compound & case & method & remark & result \\
\hline
4H-SiC (P63mc) with As on 0.781% of the C sites (3.8×10²⁰ cm⁻³) & periodic array of neutral dopants, site beside 4 Si (hexagonal), at the undoped r2SCAN lattice, site symmetry 3m & r²SCAN & not checked against measurements; another form is close in energy, and other methods may prefer it & change from spin-orbit coupling in the Fermi level's depth in the band (undoped host with as many electrons in rigid bands) 0.000 eV \\
gas-phase reaction SbCl2I → SbCl2 + I & - & a collision-limit estimate on CCSD(T)//PBE0-D3(BJ) & not checked against measurements & log10 of an upper bound on the high-pressure rate constant in s⁻¹ (200 °C) -6.4; log10 of an upper bound on the high-pressure rate constant in s⁻¹ (300 °C) -2.5; log10 of an upper bound on the high-pressure rate constant in s⁻¹ (400 °C) 0.3 \\